## NH<sub>3</sub>(ad) → NH<sub>2</sub>(ad) + H(ad) on EtCp/Ir(111) (EtCp precoverage 1.2 × 10¹⁴ cm⁻²), slab cell with a surface area of 1.61 nm²
RPBE//rev-vdW-DF2 results
forward activation barrier from the adsorbed reactant: 1.26 eV
reverse reaction barrier with respect to separately adsorbed products: 0.73 eV

## SiF<sub>3</sub>CH<sub>3</sub>(a) → CH<sub>3</sub>(a) + SiF<sub>3</sub>(a) on the Si-terminated (111) surface of TiSi<sub>2</sub> with the C54 structure
rev-vdW-DF2 results
remark: this method missed its lab check
forward activation barrier from the adsorbed reactant: 1.60 eV
apparent activation barrier, referenced to the gas-phase reactant: 1.33 eV

## SiClN(CH<sub>3</sub>)<sub>2</sub>(ads) → SiN(CH<sub>3</sub>)<sub>2</sub>(ads) + Cl(ads) on tetragonal MoSi<sub>2</sub>(110) (Mo/Si termination)
RPBE//rev-vdW-DF2 results
forward activation barrier from the adsorbed reactant: 0.31 eV

## splitting of CCCHO* into co-products HCO* and C2* on the (111) face of molybdenum
r2SCAN+rVV10//rev-vdW-DF2 results
remark: the same calculation in rev-vdW-DF2 missed its lab check
forward activation barrier from the adsorbed reactant: 0.35 eV

## HN(CH<sub>3</sub>)<sub>2</sub>* dissociation to CH<sub>3</sub>NHCH<sub>2</sub>* + H* at the (0001) surface of ruthenium
r2SCAN+rVV10//rev-vdW-DF2 results
remark: the same calculation in rev-vdW-DF2 missed its lab check
forward activation barrier from the adsorbed reactant: 0.65 eV
apparent activation barrier, referenced to the gas-phase reactant: -0.96 eV

## the reaction SiIN(C(CH3)(NCH3))(CH3)* → Me-amd* + SiI* on Si-terminated IrSi(011) (axes b < a < c), Me-amd: N,N'-dimethylacetamidinate
RPBE//rev-vdW-DF2 results
forward activation barrier from the adsorbed reactant: 0.90 eV

## splitting of CHCHCHCHCCHC* into co-products CHCHCCHC* and C<sub>2</sub>H<sub>2</sub>* on the (111) face of rhodium
RPBE//rev-vdW-DF2 results
forward activation barrier from the adsorbed reactant: 1.23 eV

## AlH<sub>3</sub>Br* dissociation to AlH<sub>2</sub>Br* + H* at the (110) surface of tungsten
rev-vdW-DF2 results
remark: this method missed its lab check
forward activation barrier from the adsorbed reactant: 0.05 eV

## the reaction CHOH* → CH* + OH* on Al-terminated Al3Ta(110)
optB88-vdW//rev-vdW-DF2 results
remark: the same calculation in rev-vdW-DF2 missed its lab check
forward activation barrier from the adsorbed reactant: 0.02 eV

## the reaction OH* → H* + O* on Al-terminated γ-TiAl(110)
RPBE//rev-vdW-DF2 results
forward activation barrier from the adsorbed reactant: 0.67 eV

## H atom transfer from adsorbed CH<sub>3</sub>NH to the Al-terminated θ-CuAl<sub>2</sub>(001) surface, leaving CH<sub>3</sub>N*
r2SCAN+rVV10//rev-vdW-DF2 results
remark: the same calculation in rev-vdW-DF2 missed its lab check
forward activation barrier from the adsorbed reactant: 1.35 eV